Computed values

According to DFT-r2SCAN, MgScAgNi (space group F-43m, #216) has a volume of 16.8 Å^3/atom.
According to DFT-HSE06, CGe2Si5 (space group P3m1, #156) has a D(E) averaged from about 0.2 eV below to about 0.2 eV above EF of 0.031 states/eV per atom.
According to DFT-r2SCAN, KGaTe2 (space group I-42d) has a theoretical direct band gap of 1.820 eV.
According to HLE16, Ag2HgGeSSe3 (space group Cm, #8) has a harmonic average of the effective mass of holes over crystal directions of 1.069 m0.